Calculated properties

PBEsol run on Ge2CdS2Te (P3m1) finished: formation energy = -0.26 eV per atom
r2SCAN+D3(BJ)-ATM run on Cd2ZrO4 (Pbam) finished: formation energy = -2.29 eV per atom